First-principles data

r²SCAN+rVV10 predicts that the reaction O-W(NtBu)2(NMe2)* + H2O2 → O-W(NtBu)2(OOH)* + HNMe2 (co-reactant's ligand exchange; following O-H* + W(NtBu)2(NMe2)2 → O-W(NtBu)2(NMe2)* + HNMe2; the grafted W is bonded to one O of the surface) on α-cristobalite SiO2(101) with a single-silanol density of 4.9 nm⁻² (simulation cell of area 1.63 nm²) has a saddle-point distance R(W···O) of the bond formed in the reaction of 2.41 Å, a saddle-point distance R(H···O) of the bond formed in the reaction of 1.51 Å, a saddle-point distance R(H···N) of the bond formed in the reaction of 1.34 Å, a transition-state O-H bond length, shorter of the two bonds broken of 1.02 Å, an interatomic O-H distance at the TS for the longer of two bonds that break of 1.18 Å and a saddle-point distance R(W···N) of the bond broken in the reaction of 2.09 Å.